Calculated properties

When TaAgAl intermetallic [I4mm, No. 107] is calculated with r²SCAN, the D(E) averaged from about 0.2 eV below to about 0.2 eV above EF is 0.457 states/eV per atom, the average vF is 4.406 10⁵ m/s, the ħω_p (directional average) is 4.279 eV, the bare in-plane plasma frequency ωp,ab is 4.519 eV, the Drude ħω_p (c-axis component) is 3.755 eV and the (ρλ)_avg over directions is 14.92 10⁻¹⁶ Ω m².

When LaAgMgIn4 [P4/mmm] is calculated with HSE06, the D(E) averaged from about 0.2 eV below to about 0.2 eV above EF is 0.390 states/eV per atom.

When YNi4Sn intermetallic [Cmmm, No. 65] is calculated with r²SCAN, the D(E) averaged from about 0.2 eV below to about 0.2 eV above EF is 0.748 states/eV per atom.

We ran r2SCAN+SOC on Ca2ZnGa3Al4 intermetallic [P-4m2, No. 115] and found that its D(E) averaged from about 0.2 eV below to about 0.2 eV above EF is 0.172 states/eV per atom.